At the r2SCAN+rVV10//PBE0-D3(BJ) level, the gas-phase reaction Ti(CH3)2Cp2 → Ti(CH3)Cp2 + CH3 shows a reaction enthalpy at 298 K of 173.4 kJ/mol.